a-SiO$_2$ with OH coverage of 4.1 nm⁻², F atom (in FN; bonded to N; accepting an H bond from O) of reacted NF3 (split into FNO (with O from the slab, with no bond to the surface) and 2 × F (on Si)), coverage 0.69 × 10¹⁴ cm⁻²
functional: r2SCAN+rVV10
remark: one small patch, and a learned potential made the glass; the surface is metastable, as it has a lower form; other products may be lower
F–N bond length: 1.64 Å
d(H···A) of the H-bond accepted from O: 1.67 Å
height relative to the topmost heavy atom of the surface before adsorption: 1.1 Å

H:Si$_{0.5}$Ge$_{0.5}$(100)-(2×1) with both atoms of every dimer singly H-terminated, F atom (in F2N; bonded to N; one of 2 alike) of reacted NF3 (split into F2N (on Ge) and F (on Si)), coverage 0.82 × 10¹⁴ cm⁻²
functional: r2SCAN+rVV10
remark: one random arrangement of the alloy; other products may be lower
F–N bond length: 1.43 Å
height relative to the topmost heavy atom of the surface before adsorption: 2.4 Å